First-principles data

pre-reactive complex in the gas-phase reaction of MoO$_{2}$Br$_{2}$ with HOSiH$_{2}$OSiH$_{2}$OH to give MoO$_{2}$(OSiH$_{2}$OSiH$_{2}$OH)Br and HBr, singlet; second reactant: a molecular model of a pair of neighbouring silanols; surface modeled: silica
functional: PW6B95-D3(BJ)//ωB97X-D3(BJ)
remark: not checked against measurements
enthalpy at 298 K relative to the separated reactants: -69.5 kJ/mol